We ran r²SCAN+rVV10 on TlNO₃ in Pnma and found that its formation enthalpy is -0.63 eV/atom. In the lab, TlNO3 (orthorhombic, Pnma) shows a formation enthalpy of -242 kJ/mol (298 K).
We ran r²SCAN on U₃Si₂C₂ in I4/mmm and found that its formation enthalpy is -0.38 eV/atom.
When hexagonal SmMnO₃ is calculated with r²SCAN+U, the formation enthalpy is -2.97 eV/atom.
When Mg2NiRh5B2 in P4/mbm is calculated with r²SCAN, the formation enthalpy is -0.49 eV/atom.